Simulation summary

TiFe$_{4}$Zn (F$\bar{4}$3m) by GGA-PBEsol (remark: doubtful) → computed band gap 0.00 eV
NbHf2TaSi4 (Pmmm) by r2SCAN+rVV10 → density of states within about 0.2 eV of the Fermi level 0.419 states/eV per atom
ZnSe (P4$_{2}$/mnm) by GGA-PBEsol → bulk modulus 60 GPa; vs lab value: ZnSe (zincblende, F-43m): bulk modulus = 62.4 GPa
Ti$_{2}$Ni$_{6}$B (Fm$\bar{3}$m) by BEEF-vdW → volume 11.6 Å³/atom
La$_{3}$YSc$_{2}$O$_{6}$ (C2/m), +1% [001] uniaxial strain, lateral dimensions fixed by r²SCAN → mean distance to the nearest neighbour 2.163 Å, shortest distance from Y to its first shell of neighbours 2.152 Å, longest distance from Y to its first shell of neighbours 2.152 Å
Pt$_{5}$NiAu$_{4}$ (P4/mmm) by LDA → density of states within about 0.2 eV of the Fermi level 0.916 states/eV per atom, spin polarisation near the Fermi level -13.64 %, largest spin moment on one atom 0.687 μB
MgNiGaO$_{4}$ (Imma), (100) biaxial strain, ε = -0.5% by BEEF-vdW → net moment 0.14 μB/atom
CoPdS$_{2}$ (P$\bar{6}$m2) by MACE-MPA-0 (machine-learned potential) → energy of formation -0.22 eV/atom
Sc$_{5}$GeTe$_{4}$ (I4/m), applied [100]–[001] shear of +4.5% by r²SCAN → mean distance to the nearest neighbour 2.779 Å, shortest distance from Sc to its first shell of neighbours 2.645 Å, longest distance from Sc to its first shell of neighbours 3.132 Å
ordered Cs$_{2}$Cd$_{0.5}$Zn$_{0.5}$Ge (C2/m), (001) biaxial strain, ε = -1.5% by HSE06 → computed band gap 0.86 eV
SnZn$_{2}$SeS$_{2}$ (C2/m) by r2SCAN+rVV10 → energy of formation -0.50 eV/atom
Cd$_{3}$Se$_{2}$Te (P3m1) by r²SCAN → energy of formation -0.67 eV/atom
BaNi2Zn3 (Cmcm) by r²SCAN → volume 17.8 Å³/atom
Mn$_{2}$FeIr$_{2}$CoGa$_{2}$ (P$\bar{4}$m2) by LDA → net moment 0.89 μB/atom
Nb$_{2}$PtLi$_{3}$ (Pmm2) by SCAN (remark: doubtful: it includes the strain energy of another functional's geometry) → energy of formation 0.06 eV/atom
ScPt$_{5}$Sb (P4/mmm), +3.6% [100] uniaxial strain, lateral dimensions fixed by HSE06 → density of states within about 0.2 eV of the Fermi level 0.100 states/eV per atom, energy relative to the unstrained cell 17.78 meV/atom, uniaxial stress, positive in tension 8.956 GPa
CdPb3SSe3 (Amm2), Amm2 order by M06 → onset of strong absorption (10 per μm) 2.477 eV, reflectance at 589 nm 37.18 %, refractive index at 589 nm 4.118, extinction coefficient at 589 nm 0.170, refractive index at 193 nm 0.886, extinction coefficient at 193 nm 2.059
U$_{2}$Fe$_{3}$Al (P6$_{3}$/mmc) by r²SCAN (remark: doubtful) → volume 15.5 Å³/atom
TiGe2O6 (P-31m) by GGA-PBEsol → volume 9.6 Å³/atom
Mo4Fe (I4/m) by PET-OMat-S (machine-learned potential) → elastic constant C44 82.50 GPa, Poisson's ratio (Hill average) 0.324, longitudinal speed of sound in a polycrystal 5.806 km/s, transverse speed of sound in a polycrystal 2.964 km/s, elastic Debye temperature 400.7 K
Ca$_{2}$RuAuO$_{6}$ (R3) by GGA-PBEsol → density 6.424 g/cm³, mean distance to the nearest neighbour 2.027 Å, lattice constant a 5.592 Å, lattice constant c 13.58 Å, mean distance from the Au site to its 6 nearest neighbours 2.193 Å
Mn$_{2}$IrCo$_{2}$CuAl$_{2}$ (Fmm2) by r²SCAN → density of states within about 0.4 eV of the Fermi level 0.343 states/eV per atom, spin polarisation near the Fermi level 26.99 %, largest spin moment on one atom 3.427 μB
CoNiSi$_{2}$ (P2$_{1}$), (010) biaxial strain, ε = +1.2% by r²SCAN → computed band gap 0.00 eV
WMo$_{2}$Te$_{6}$ (C2/m), +2.4% biaxial (001) strain at constant perpendicular cell length by r2SCAN+rVV10 → mean distance to the nearest neighbour 2.687 Å, shortest distance from Mo to its first shell of neighbours 2.593 Å, longest distance from Mo to its first shell of neighbours 3.149 Å